Calculated properties

When PdAuPb<sub>4</sub> (P4/nbm, no. 125) (spin-orbit: if heavy) is calculated with Eliashberg theory (on r2SCAN's linear response, with PBEsol's spin-orbit correction), the T<sub>c</sub> from the isotropic Eliashberg equations using r2SCAN with any SOC correction applied is 3.0 K, the anisotropic Eliashberg Tc with the r2SCAN functional (incl. SOC correction, if any) is 3.0 K, the electron-phonon coupling strength from r²SCAN with any correction for spin-orbit interaction is 0.94, the logarithmic average phonon frequency ω<sub>log</sub> in r2SCAN, including any spin-orbit correction is 5.1 meV, the electronic heat capacity coefficient calculated with r2SCAN, after any correction for spin-orbit interaction is 10.86 mJ/(mol K²) and the clean-limit London penetration depth (r2SCAN, with any spin-orbit correction) is 67 nm.